Calculated properties

1. CsCl-type RuSi, (110)-oriented surface, terminated by RuSi over RuSi: r2SCAN surface formation energy 1.7 J m⁻²
2. La3RuSi3 (C2/m), (001) surface, ending in LaSi over La: r2SCAN surface formation energy 0.9 J m⁻²
3. LaAuSe2 (Pbcm), (100) surface, ending in half a plane of Au over Se: r2SCAN+rVV10 surface formation energy 0.7 J m⁻²
4. TiNbIr2 (P4/mmm), (100) surface, ending in half a plane of Ir over TiNb: r2SCAN surface formation energy 2.6 J m⁻²